Calculated properties

## orthorhombic Sc2V3O8 (#36)
DFT-r2SCAN results
computed band gap: 0.39 eV

## cubic Mg3ZnTe4 (#215)
HSEsol results
computed band gap: 2.74 eV

## orthorhombic MnFe2B4 (#71)
DFT-r2SCAN results
computed band gap: 0.00 eV

## Ca2GeVO6 (P21/c)
r2SCAN+U results
computed band gap: 1.13 eV

## orthorhombic Zn2AsN3 (#36)
DD-RSH-CAM with spin-orbit coupling results
computed band gap: 3.48 eV

## MgZnTeSe (R3m)
DD-RSH-CAM with spin-orbit coupling results
computed band gap: 2.83 eV

## CrTi4N5 (I4/mmm)
DFT-r2SCAN results
computed band gap: 0.00 eV

## cubic Ti3SiO8 (#215)
DFT-HSE06 results
computed band gap: 3.81 eV